{"compound": "Br6 Na3 Nd1", "space_group": "R-3", "method": "r²SCAN+rVV10", "average volume per atom [A^3/atom]": 31.2}
{"compound": "CdZn3O4", "space_group": "P3m1", "method": "a calculation of effective masses (r²SCAN on HSE06's structure, without spin-orbit coupling)", "electron DOS mass [m_e]": 0.15, "hole density-of-states effective mass [m_e]": 4.10, "avg. m_h* [m_e]": 2.54, "closest approach in energy of the next band to the lowest conduction band in the vicinity of the CBM [eV]": 2.32, "effective electron mass m_n* in the direction of lowest mass [m_e]": 0.16, "maximum directional electron effective mass [m_e]": 0.17}
{"compound": "Li8SrAl4", "space_group": "I4/mmm", "method": "r²SCAN", "D_calc [g/cm3]": 1.62, "ΔE vs. competing phases [meV per atom]": 20, "cohesive energy of the solid [eV atom⁻¹]": 2.35, "DOS(E_F) [per eV per atom]": 0.33}
{"compound": "Hf1 Si4 Zr5(120) surface", "space_group": "P4/m", "method": "r²SCAN", "workfunction [eV]": 3.70}